Calculated properties

When the (01-15) surface of MgScZrN3 (R3m) is calculated with DFT (r2SCAN) (remark: may be polar), the surface formation energy is 1.45 J/m².
We ran r2SCAN+rVV10 on SiONH (P-62c, hexagonal) and found that its heat of formation is -1.63 eV atom⁻¹.
When TiTc2O6 (Pbcn, orthorhombic) is calculated with r2SCAN+U, the heat of formation is -2.25 eV atom⁻¹.
We ran DFT (r2SCAN) on Pt2WO5 (Cm, monoclinic) and found that its heat of formation is -1.30 eV atom⁻¹.
When Sc2TiAl (Fm-3m, cubic) is calculated with DFT (r2SCAN), the ρ is 3.33 g/cm^3, the formation energy ΔEcp relative to the most competing phases is 70 meV/atom, the cohesive energy (E_coh) is 4.31 eV atom⁻¹ and the Fermi-level density of states is 0.58 per eV per atom.
When Mn9C2N4 (P42/mnm, tetragonal) is calculated with r2SCAN+rVV10, the heat of formation is -0.38 eV atom⁻¹.
We ran HSEsol on CsLu(AsO4)F (Pna21, orthorhombic) and found that its volume is 18.2 Å³/atom.
We ran r2SCAN+rVV10 on SnRuTeO7 (C2, monoclinic) and found that its ρ is 6.77 g/cm^3 and its cohesive energy (E_coh) is 4.57 eV atom⁻¹.
We ran DFT (r2SCAN) on BaAlSn3 (P3, trigonal) and found that its net spin moment is 0.00 μ_B/atom.
We ran DFT (r2SCAN) on eta-Mn3N2 and found that its modulus of elasticity in shear is 93 GPa and its elastic modulus (E) is 228 GPa.
We ran DFT (r2SCAN) on the (1 0 0) Zn3Fe2SiS8 surface (Pc, monoclinic) (remark: perhaps lowered by a distortion) and found that its surface formation energy is 0.54 J/m².
When Ga2CrO5 (Cc, monoclinic) is calculated with r2SCAN+U (remark: the magnetic order is undecided), the net spin moment is 0.25 μ_B/atom.
We ran hybrid DFT (HSE06) on Cs3Ag3Bi2 (C2/m, monoclinic) and found that its calculated E_gap is 1.24 eV.
We ran r2SCAN+rVV10 on Sc6Zr2S9 (P-31m, trigonal) and found that its volume is 18.3 Å³/atom.
We ran r2SCAN+rVV10 on In2Sn2O5 (P-4m2, tetragonal) and found that its ρ is 6.69 g/cm^3, its formation energy ΔEcp relative to the most competing phases is 163 meV/atom, its cohesive energy (E_coh) is 4.49 eV atom⁻¹ and its Fermi-level density of states is 0.03 per eV per atom.
We ran r2SCAN+U on NaLaFeTcO6 (P21/m, monoclinic) and found that its K0 is 166 GPa.
We ran DFT (r2SCAN) on MoNi2Cu (Pmmm) and found that its heat of formation is 0.04 eV atom⁻¹.
When In2CrO3 (Cm, monoclinic) is calculated with r2SCAN+U (remark: the magnetic order is undecided), the net spin moment is 0.50 μ_B/atom.
When MnZrO3 (R-3) is calculated with r2SCAN+U, the maximum atomic magnetic moment μ_max is 4.23 Bohr magnetons, the magnetisation μ0M is 0.00 T and the energy advantage of parallel spin alignment over the best alternative arrangement is -11 meV per magnetic atom.
We ran hybrid DFT (HSE06) on Ca3OsO6 (P21/c, monoclinic) and found that its calculated E_gap is 1.10 eV.
When YFe2Al2C (P4/mmm, tetragonal) (double counting: fixed, bands: r2scan, kelvin: 600) is calculated with r2SCAN+DMFT at 600 K with a fixed double counting, the spectral weight on magnetic ions normalised to the total at the poorer edge of the DMFT energy gap, assigned 0 if there is no gap or a broad band sets it is 0.00 %.
We ran DFT (r2SCAN) on LiFe3Pd4Al8 (Pm-3m) and found that its maximum atomic magnetic moment μ_max is 2.18 Bohr magnetons, its magnetisation μ0M is 0.08 T, its magnitude of the spin polarization at the Fermi level is 13 % and its energy advantage of parallel spin alignment over the best alternative arrangement is -74 meV per magnetic atom.
We ran DFT (r2SCAN) on Cu3ZrO4 (P-1) and found that its maximum atomic magnetic moment μ_max is 0.60 Bohr magnetons, its magnetisation μ0M is 0.00 T, its magnitude of the spin polarization at the Fermi level is 0.00 % and its energy advantage of parallel spin alignment over the best alternative arrangement is -40 meV per magnetic atom.
When Nb5N4 (P1, triclinic) is calculated with DFT (r2SCAN), the heat of formation is -1.17 eV atom⁻¹.